First-principles data

BLYP gives Pt6SiGe2 [#174] (remark: doubtful: it includes the strain energy of another functional's geometry) an energy of mixing from Pt2Ge and Pt2Si in the P-62m structure of -1.395 meV/atom.